{"compound": "α-Si3N4", "system": "gallium-on-silicon substitution (GaSi) (site 1 of 2), 1 out of 12", "method": "LAK", "remark": "doubtful: the moment doesn't fit the electron count, so bands are partly filled on this k-mesh", "net spin magnetisation per cell [μB]": 0.500, "largest local magnetic moment (spin contribution) [μB]": 0.127}
{"compound": "orthorhombic perovskite KNbO3", "system": "neutral potassium vacancy (VK), supercell size: 30 atoms", "method": "PBEsol", "remark": "doubtful", "net spin magnetisation per cell [μB]": 0.324, "largest local magnetic moment (spin contribution) [μB]": 0.029}
{"compound": "F12 O1 Rb2 Zr3", "space_group": "R-3m", "system": "neutral interstitial rubidium (Rb_i), supercell size: 36 atoms", "method": "PBEsol", "net spin magnetisation per cell [μB]": 1, "largest local magnetic moment (spin contribution) [μB]": 0.086}
{"compound": "As2 Cr1 K1 S7", "space_group": "C2", "system": "bromine-on-sulfur substitution (BrS) (site 1 of 4), 1 out of 21", "method": "PBE", "net spin magnetisation per cell [μB]": 8.001, "largest local magnetic moment (spin contribution) [μB]": 2.481}